Formula	Case	Method	Remark	Harmonic vibrational frequency [1/cm]
OH-terminated α-cristobalite SiO₂(101) with 4.9 single Si-OH groups per nm²	band of the O-H stretch of hydrogen-bonded OH bonded to Si (the higher in wavenumber of 2 such; one mode per cell) at the reacting site after the step O-H* + SiMe3(OMe) → O-SiMe2(OMe)* + CH4, cell covering 1.6 square nanometres	PBEsol	such values missed their lab check in r2SCAN+rVV10; the product may have lower forms	3406